According to MEAM (force field), MnCoNi$_6$ [Pmm2, No. 25] (remark: without LO-TO splitting) has a maximum zone-center phonon frequency (no LO-TO splitting) of 296 cm^-1.
At the PBE level, InGa$_2$N$_3$ [R3, No. 146] shows an electron band mass of 0.08 m0.
According to PBE, Cu$_3$Mn [Pmmm, No. 47] (fixed Cu$_3$Zn cell) has a magnetization M of 0.93 μB/atom.
At the PBE level, Pb$_2$FeBiO$_6$ [P4/mmm, No. 123] shows a maximum local spin moment of 3.076 Bohr magnetons.